Simulation summary

AlPt in P2_13, cubic, unsupported nanowire of diameter 0.75 nm with its axis along [111], made, 26 atoms/cell, cell formula Al13Pt13
functional: r²SCAN
remark: partly reconstructed from the ideal cut
density of states at the Fermi level: 0.373 states/(eV atom)

vacant Lu site at the Al-terminated (111) surface of C15-phase Al2Lu, lowest-energy termination, no surface reconstruction
functional: RPBE
remark: not checked against measurements
effective formation energy (against the bulk, stoichiometric crystal at 300 °C): 2.40 eV

diamond-cubic Ge in Fd-3m, cubic, Na interstitial defect, charge state +1, free-carrier scattering neglected, defect concentration 1 × 10²⁰ cm⁻³
functional: r²SCAN + T-matrix and Boltzmann transport
remark: this method missed its lab check on dopants that give free carriers
mean phonon-defect scattering rate from the force-constant change alone (0.5 THz): 0.0057 ns⁻¹
mean phonon-defect scattering rate from the force-constant change alone (1 THz): 0.11 ns⁻¹
mean phonon-defect scattering rate from the force-constant change alone (1.5 THz): 0.80 ns⁻¹
mean phonon-defect scattering rate from the force-constant change alone (2 THz): 14 ns⁻¹
mean phonon-defect scattering rate from the force-constant change alone (3 THz): 65 ns⁻¹
mean phonon-defect scattering rate from the force-constant change alone (4 THz): 34 ns⁻¹

amorphous In-Ga-O with In:Ga = 2:1, H atom (of a hydroxyl; nearest O at 1.016 and 1.54 Å; its O has Ga at 1.91 Å (which has 4 O), Ga at 1.95 Å (5 O)) at interstitial H (charge +1; as a hydroxyl; nearest metals Ga at 2.3 Å, Ga at 2.5 Å, In at 2.7 Å, In at 3.1 Å and In at 3.3 Å)
functional: LAK on r²SCAN geometries
remark: such values missed their lab check, which had only other elements; a learned potential made the glass; includes a lasting rearrangement of the glass
quadrupole coupling C_Q of ²H: 0.152 MHz
field-gradient asymmetry η: 0.17